{"compound": "Al3Ni4Zn", "space_group": "No. 123", "system": "(110) face, 10.1 Å thick", "method": "AM05", "remark": "doubtful: it includes the strain energy of another functional's geometry", "surface formation energy [J m⁻²]": 2.08}
{"compound": "Na2CrO4 (sodium chromate(VI))", "space_group": "No. 121", "system": "(100) face, 8.3 Å thick", "method": "HSE06 hybrid DFT", "surface formation energy [J m⁻²]": 0.29}
{"compound": "Ge2NbTi2", "space_group": "No. 127", "system": "(100) face, 10.2 Å thick", "method": "r2SCAN+D3(BJ)", "surface formation energy [J m⁻²]": 2.83}
{"compound": "AlGePSr2", "space_group": "No. 11", "system": "(010) face, 16.9 Å thick", "method": "HSE06 hybrid DFT", "surface formation energy [J m⁻²]": 0.86}
{"compound": "Ga2SrYZn2", "space_group": "No. 164", "system": "(11-20) face, 6.7 Å thick", "method": "HSE06 hybrid DFT", "remark": "doubtful: it includes the strain energy of another functional's geometry", "surface formation energy [J m⁻²]": 1.20}
{"compound": "NiAgCu2Al6", "space_group": "P3m1", "system": "(11-20) surface, 8.3 Å film", "method": "DFT-LDA", "remark": "doubtful: it includes the strain energy of another functional's geometry", "surface formation energy [J m⁻²]": 1.44}
{"compound": "Ag5BiPd6", "space_group": "No. 65", "system": "(010) face, 6.2 Å thick", "method": "HSE06 hybrid DFT", "remark": "doubtful: it includes the strain energy of another functional's geometry", "surface formation energy [J m⁻²]": 1.08}
{"compound": "Ca2O3Sc", "space_group": "No. 71", "system": "(001) face, 9.9 Å thick", "method": "HSE03", "remark": "doubtful: it includes the strain energy of another functional's geometry", "surface formation energy [J m⁻²]": 0.52}
{"compound": "Br3CsPd", "space_group": "No. 12", "system": "(010) face, 21.4 Å thick", "method": "GGA-PBEsol", "surface formation energy [J m⁻²]": 0.05}
{"compound": "Pd3Cu2", "space_group": "P4/mmm", "system": "(001) surface, 9.0 Å film", "method": "optB88-vdW", "remark": "doubtful: it includes the strain energy of another functional's geometry", "surface formation energy [J m⁻²]": 1.77}
{"compound": "NaAg2TlSe2", "space_group": "P-3m1", "system": "(11-20) surface, 8.9 Å film", "method": "WC", "remark": "doubtful: it includes the strain energy of another functional's geometry", "surface formation energy [J m⁻²]": 0.39}
{"compound": "Au4Cu4In", "space_group": "I4/m", "system": "(100) surface, 4.0 Å film", "method": "HISS", "remark": "doubtful: it includes the strain energy of another functional's geometry", "surface formation energy [J m⁻²]": 1.20}